Computed values

## Fe2MnTi3 (space group P4/mmm), at 4 gigapascals
r2SCAN results
magnetization M: 0.10 μB per atom